Calculated properties

At the PBEsol on r²SCAN geometries level, the recoil ejection of HfS from the surface of initially bare monoclinic HfO2(-111), then modified (O replaced by S: 5.3 per nm²) (kick along the outward normal to the group HfS as a whole with ligands that it shared with its neighbours, which has 3 Hf-O, 2 Hf-S and 1 S-Hf bonds to the surface and whose Hf lies 1.44 Å below the highest atom, 1.31 nm² cell at 0 K) (remark: not checked against measurements) shows a frozen-atom removal energy (to take neutral HfS far away with every atom frozen) of 14.64 eV.